| compound | symmetry | case | theory | remark | result |
|---|---|---|---|---|---|
| amorphous In-Ga-Zn oxide (In:Ga:Zn = 2:1:1) | - | O atom (bonded to 3 In; to 3 In and 1 Ga without the defect; 3.76 Å from the defect) at an O vacancy (charge +2; the missing O was bonded to 3 In and 1 Ga; nearest metals In at 2.2 Å, In at 2.3 Å, Ga at 2.4 Å, In at 2.5 Å and In at 3.3 Å) | HSE06 on r2SCAN geometries | such values missed their lab check; a learned potential made the glass | quadrupole coupling C_Q of ¹⁷O 5.50 MHz |
| zinc-blende ZnSe | F$\bar{4}$3m, #216 | $\mathrm{Cl_{Se}}$-$\mathrm{Li_{Zn}}$ pair, charge 0, atom: Cl with 1 Li at 2.46 Å and 3 Zn at 2.57 to 2.58 Å, part of the defect | r2SCAN ΔSCF | such values missed their lab check, which had only other elements | core-level Cl 2p binding-energy shift (relative to Cl on Se's site at charge +1) -0.26 eV; initial-state part of the Cl 2p shift (relative to Cl on Se's site at charge +1) -0.42 eV; final-state (screening) part of the Cl 2p shift (relative to Cl on Se's site at charge +1) 0.16 eV |
| antipolar Pbca phase of ZrO$_{2}$ with La substituted on 6.25% of the cation sites and 1.56% of the O sites vacant for charge compensation | - | clamped to the polar phase's (001) plane at -1% biaxial strain, in its own lowest orientation, one quasi-random Zr30La2O63 cell | r²SCAN | not checked against measurements | energy relative to the polar Pca21 film -8.1 meV per formula unit |
| Hf–O bond cleavage in the hafnium silicate cluster model Hf(OSiH$_{3}$)$_{2}$(OH)–OSiH$_{3}$ by aqueous H$_{2}$O$_{2}$ with the reagent's O–O bond left intact | - | 3 further explicit waters, etchant at 1 mol/L, an alternative to the lowest path found, a path on which the metal first binds the new group | ωB97M-V/C-PCM//B3LYP-D4 | this method missed its lab check; the metal has fewer neighbors than in many solids, so may react far more easily than its film; the metal may hold too few waters; ωB97M-V's barriers on metals are below measured ones; forms with a further bridge, which can be much lower, were left out | Gibbs energy barrier at 25 °C (largest rise from the reactants or any minimum reached first) 66.6 kJ/mol |